At the r²SCAN level, the Fe$_\text{i}$ defect in N$_{15}$Zr$_{13}$ (C2/m, monoclinic) shows a binding energy of one added Fe atom of -0.19 eV, a volume that one added Fe atom takes up of -4.2 Å³ and a change of the cell's net moment with one Fe atom added of 3.6 μB.